BiGa2I6K (R3, #146)
functional: r2SCAN+rVV10
occupation n_3p per K atom: 6.0
K 3p-band center vs. VBM (occupied states): -14.29 eV
occupation n_6s per Bi atom: 2.0
Bi 6s-band center vs. VBM (occupied states): -11.42 eV
occupation n_6p per Bi atom: 2.3
occupation n_4s per Ga atom: 1.9

CdCl6Cs2Zn (Fm-3m, #225)
functional: r2SCAN+rVV10
enthalpy of formation: -1.8 eV atom⁻¹

O8Sr3Ta2 (R-3m, #166)
functional: r2SCAN
pressure derivative of the band gap: 37.6 meV/GPa
calculated slope of E_g versus the natural logarithm of volume: -2.96 eV
calculated dE_g^dir/d ln V: -2.69 eV
K: 78.6 GPa

Ca5O14Te3 (Cmce, #64)
functional: r2SCAN
distance to the convex hull: 0.0 meV per atom
E_coh: 4.86 eV atom⁻¹
mass density: 4.71 g/cc
formation energy E_f calculated with spin–orbit coupling (SOC): -2.261 eV atom⁻¹

Ca2Pd3Ga2 (C2/m)
functional: r2SCAN
lightness in the CIE L*a*b* color space: 77
a* coordinate in CIELAB color space: 2
colour coordinate b*: 10
CIELAB chroma: 10

C12H17N3O3 (P-1, #2)
functional: r2SCAN+rVV10
H–N nearest-neighbor distance: 1.02 Å
C–H nearest-neighbor distance: 1.08 Å
C–O nearest-neighbor distance: 1.23 Å
O–N nearest-neighbor distance: 1.24 Å
C–N nearest-neighbor distance: 1.35 Å

MoO6Ta2 (P-31m, #162)
functional: r2SCAN+U
basal-plane hole effective mass: 1.2 m0
hole effective mass along [001]: 1.3 m0

FeK2O4 (Pnma, #62)
functional: r2SCAN+U
hole effective mass along the b axis: 5.2 m0
hole effective mass along [001]: 27 m0

Cl6CsIrNa (P312, #149)
functional: r2SCAN+rVV10 shifted to the HSE06 gap
n(E ⊥ c) at 589 nm: 1.76
real part of the refractive index for E ∥ c at 589 nm: 1.88

Au5PtZn6 (Immm, #71)
functional: r2SCAN
reflectance trough wavelength: 470 nm
reflectance at the dip: 55 %

AlGa2SrZn (I-4m2, #119)
functional: r2SCAN
enthalpy of formation: -0.4 eV atom⁻¹

In2USnCl8 (P-1)
functional: r2SCAN+rVV10
depth of the other spin channel's band edge below the valence band maximum: 0.29 eV
onset of opposite-spin states above the bottom of the conduction band: 0.74 eV